Within r²SCAN+rVV10, epitaxial Au strained to the in-plane lattice of Nb(110) (1 monolayer) is found to have a work function of 4.39 eV, a shortest distance from the first layer to substrate Nb of 2.80 Å, a Bader charge per atom of the first layer of -0.44 e, a magnitude of the top layer's Hirshfeld spin moment per atom of 0.00 μB and a top layer's d-band centre relative to the Fermi level of -4.37 eV.

Within rev-vdW-DF2, an adlayer of chd on Ru(0001) (1.02 nm² cell, chd: 1,3-cyclohexadiene) (remark: at best metastable in rev-vdW-DF2) is found to have a work function (1.0 per nm²) of 4.21 eV and a mean Bader charge per adsorbate (1.0 per nm²) of -0.30 e.

An unsupported 1.18-nm-thick nanosheet with (111) faces, made of Al₃Sc in Pm3̄m (5 atomic layers) was studied in RPBE on rescaled r²SCAN geometries (remark: this method missed its lab check on elements' work functions), where its work function equals 4.14 eV.

Within RPBE on rescaled r²SCAN geometries, a free-standing 0.79 nm diameter [0001] nanowire of Pd2Si in P-62m (12 atoms per repeat, as Pd8Si4) (remark: this method missed its lab check on elements' work functions) is found to have a work function of 4.43 eV.

Within rev-vdW-DF2, C adatom layer on NiSi(111) terminated by both Ni and Si atoms (1.16 nm² cell) (remark: the surface itself rearranges) is found to have a work function (6.9 per nm²) of 4.87 eV, a mean Bader charge per adsorbate (6.9 per nm²) of -2.17 e, a work function (8.6 per nm²) of 4.79 eV, a mean Bader charge per adsorbate (8.6 per nm²) of -2.15 e, a work function (9.5 per nm²) of 4.83 eV and a mean Bader charge per adsorbate (9.5 per nm²) of -2.14 e.

C adatom layer on the (110) face of tungsten (1.14 nm² cell) was studied in rev-vdW-DF2 (remark: the surface itself rearranges), where its work function (7.0 per nm²) equals 4.92 eV, its mean Bader charge per adsorbate (7.0 per nm²) equals -1.39 e, its work function (10.5 per nm²) equals 5.11 eV, its mean Bader charge per adsorbate (10.5 per nm²) equals -1.38 e, its work function (12.3 per nm²) equals 5.50 eV and its mean Bader charge per adsorbate (12.3 per nm²) equals -1.33 e.

Within RPBE on rescaled r²SCAN geometries, a freestanding [110]-oriented nanowire, 0.96 nm in diameter, of NbAs in I4₁md (20 atoms per repeat, as Nb10As10) (remark: this method missed its lab check on elements' work functions; partly reconstructed from the ideal cut) is found to have a work function of 4.06 eV.

an adlayer of dmap on Al-terminated θ-CuAl2(001) (1.46 nm² cell, dmap: 1-dimethylamino-2-propoxide) was studied in rev-vdW-DF2 (remark: the surface itself rearranges; may be far too high, as forms that rebuild the surface were set aside), where its work function (4.8 per nm²) equals 2.26 eV and its mean Bader charge per adsorbate (4.8 per nm²) equals -0.96 e.

Within rev-vdW-DF2, an overlayer of carbon adatoms on the ZrSi₂(021) slab terminated by Si (bulk axes c < a < b) (0.92 nm² cell) is found to have a work function (1.1 per nm²) of 4.84 eV, a mean Bader charge per adsorbate (1.1 per nm²) of -2.25 e, a work function (4.4 per nm²) of 4.61 eV and a mean Bader charge per adsorbate (4.4 per nm²) of -2.29 e.

Within r²SCAN+rVV10, pseudomorphic Co on Al(110) (3 monolayers) (remark: two layers have merged into one denser, buckled layer; a form with a torn or sheared substrate is lower) is found to have a work function of 4.79 eV, a shortest distance from the first layer to substrate Al of 2.35 Å, a magnitude of the top layer's Hirshfeld spin moment per atom of 2.04 μB and a top layer's d-band centre relative to the Fermi level of -1.92 eV.

Within rev-vdW-DF2, an adlayer of CN on the Si-terminated (110) surface of Mo₃Si (1.35 nm² cell) is found to have a work function (0.7 per nm²) of 4.85 eV, a mean Bader charge per adsorbate (0.7 per nm²) of -1.32 e, a work function (5.9 per nm²) of 6.17 eV and a mean Bader charge per adsorbate (5.9 per nm²) of -1.00 e.

Within r²SCAN+rVV10, a coherently strained Ru film on bare TiN(100) (1 monolayer) is found to have a work function of 4.02 eV, a shortest distance from the first layer to substrate N of 1.94 Å, a Bader charge per atom of the first layer of -0.22 e, a magnitude of the top layer's Hirshfeld spin moment per atom of 0.00 μB and a top layer's d-band centre relative to the Fermi level of -1.07 eV.

initially bare Ni(111), after adsorbing 4.8 Cl per nm² (0.62 nm² cell) was studied in r²SCAN+rVV10 (remark: its electronic state is in doubt; this method missed its lab check on level shifts), where its work function equals 5.15 eV and its change in work function from the unmodified surface equals 0.21 eV.

Mo(110) slab with a NH₂ adsorbate layer (1.12 nm² cell) was studied in rev-vdW-DF2, where its work function (10.7 per nm²) equals 2.53 eV, its mean Bader charge per adsorbate (10.7 per nm²) equals -0.55 e, its work function (12.5 per nm²) equals 2.38 eV, its mean Bader charge per adsorbate (12.5 per nm²) equals -0.54 e, its work function (14.3 per nm²) equals 2.18 eV and its mean Bader charge per adsorbate (14.3 per nm²) equals -0.53 e.

Within r²SCAN+rVV10, epitaxial Au strained to the in-plane lattice of Mg(0001) (2 monolayers) is found to have a work function of 5.12 eV, a shortest distance from the first layer to substrate Mg of 2.69 Å, a magnitude of the top layer's Hirshfeld spin moment per atom of 0.00 μB and a top layer's d-band centre relative to the Fermi level of -3.28 eV.

A free-standing 2.14 nm diameter [100] nanowire of NiAl in Pm-3m (88 atoms per repeat, as Al44Ni44) was studied in r²SCAN (remark: this method missed its lab check on elements' work functions), where its work function equals 4.53 eV.

Within r²SCAN+rVV10, pseudomorphic Co on bare WC(0001), ending in W (3 monolayers) is found to have a work function of 4.16 eV, a shortest distance from the first layer to substrate W of 2.63 Å, a Bader charge per atom of the first layer of -0.15 e, a magnitude of the top layer's Hirshfeld spin moment per atom of 2.15 μB and a top layer's d-band centre relative to the Fermi level of -1.94 eV.

an adlayer of C2H5 on Al/Ir-terminated IrAl(110) (1.02 nm² cell) was studied in rev-vdW-DF2 (remark: a forced packing, past saturation), where its work function (9.8 per nm²) equals 3.91 eV and its mean Bader charge per adsorbate (9.8 per nm²) equals -0.27 e.

Within rev-vdW-DF2, IrSi(011) (Si termination, axes b < a < c) with a CO adlayer (1.57 nm² cell) (remark: the surface itself rearranges; at best metastable in rev-vdW-DF2; a forced packing, past saturation) is found to have a work function (15.3 per nm²) of 5.26 eV and a mean Bader charge per adsorbate (15.3 per nm²) of -0.47 e.

layer of I adatoms on the Si-terminated (101̄2) surface of NbSi₂ (1.53 nm² cell) was studied in rev-vdW-DF2, where its work function (0.7 per nm²) equals 4.82 eV, its mean Bader charge per adsorbate (0.7 per nm²) equals -0.40 e, its work function (2.6 per nm²) equals 4.55 eV, its mean Bader charge per adsorbate (2.6 per nm²) equals -0.40 e, its work function (3.9 per nm²) equals 4.66 eV and its mean Bader charge per adsorbate (3.9 per nm²) equals -0.40 e.

Br-adsorbed Al(110) (θ = 17.8 Br/nm², initially adsorbate-free surface) (0.90 nm² cell) was studied in rev-vdW-DF2//r²SCAN+rVV10 (remark: a rebuilt layer, which a real surface needn't reach; r2SCAN+rVV10 missed its lab check on level shifts), where its work function equals 5.55 eV and its change in work function from the unmodified surface equals 1.29 eV.

Within PBEsol on rescaled r²SCAN geometries, an unsupported 0.35-nm-thick nanosheet with (001) faces, made of Ni₂Si in Pnma (6 atomic layers, both faces Ni-terminated and cut 0.64 Å above the next Si layer) (remark: this method missed its lab check on elements' work functions) is found to have a work function of 4.57 eV.

a single Zr atom on free-standing graphene with a divacancy whose rim is decorated with one H on each of its 4 atoms (where it lands, in a periodic sheet of 74 atoms) was studied in r²SCAN+rVV10, where its work function (on the atom's side) equals 3.64 eV.

A freestanding [001]-oriented nanowire, 0.77 nm in diameter, of WSi₂ in I4/mmm (27 atoms per repeat, as W9Si18) was studied in r²SCAN (remark: this method missed its lab check on elements' work functions; magnetic here, unlike the bulk, perhaps spuriously; not relaxed again in its lowest spin state), where its work function equals 4.61 eV.

N-covered RuAl(110) at a coverage of 4.0 N atoms/nm², starting from the clean surface (1.00 nm² cell) was studied in rev-vdW-DF2//r²SCAN+rVV10 (remark: r2SCAN+rVV10 missed its lab check on level shifts; r2SCAN+rVV10's magnetism here may be an artefact), where its work function equals 5.37 eV and its change in work function from the unmodified surface equals 0.44 eV.

the (0001) facet of Ti₅Si₃, Si/Ti-terminated, with adsorbed CH₃C (1.44 nm² cell) was studied in rev-vdW-DF2 (remark: the program warned about an electronic state), where its work function (6.9 per nm²) equals 3.09 eV, its mean Bader charge per adsorbate (6.9 per nm²) equals -1.52 e, its work function (8.3 per nm²) equals 2.96 eV, its mean Bader charge per adsorbate (8.3 per nm²) equals -1.52 e, its work function (9.0 per nm²) equals 3.43 eV and its mean Bader charge per adsorbate (9.0 per nm²) equals -1.50 e.

lone scandium atom on a free-standing one-layer 1H-NbS₂ membrane with one missing S atom in the top face (where it lands from above, in a periodic sheet of 47 atoms) was studied in rev-vdW-DF2, where its work function (on the atom's side) equals 5.02 eV.

Within RPBE on rescaled r²SCAN geometries, an unsupported 0.63-nm-thick nanosheet with (110) faces, made of RhAl in Pm3̄m (3 atomic layers, with 8 N atoms/nm² adsorbed in an ordered layer on the top face) (remark: this method missed its lab check on elements' work functions) is found to have a work function (mean of the top and bottom faces) of 5.22 eV.

an adlayer of CN on the Al-terminated (110) surface of Al₃Ti (1.4 nm² cell) was studied in rev-vdW-DF2, where its work function (0.7 per nm²) equals 4.34 eV and its mean Bader charge per adsorbate (0.7 per nm²) equals -2.92 e.

H-adsorbed Cu(100) (θ = 11.8 H/nm², initially adsorbate-free surface) (1.01 nm² cell) was studied in rev-vdW-DF2//r²SCAN+rVV10 (remark: r2SCAN+rVV10 missed its lab check on level shifts), where its work function equals 4.91 eV and its change in work function from the unmodified surface equals 0.15 eV.

epitaxial Al strained to the in-plane lattice of Fe(100) (3 monolayers) was studied in r²SCAN+rVV10, where its work function equals 4.32 eV, its shortest distance from the first layer to substrate Fe equals 2.47 Å, its Bader charge per atom of the first layer equals 1.01 e and its magnitude of the top layer's Hirshfeld spin moment per atom equals 0.04 μB.

An unsupported 0.44-nm-thick nanosheet with (112̄0) faces, made of TaN in P6̄m2 (3 atomic layers) was studied in RPBE on rescaled r²SCAN geometries (remark: this method missed its lab check on elements' work functions), where its work function equals 4.23 eV.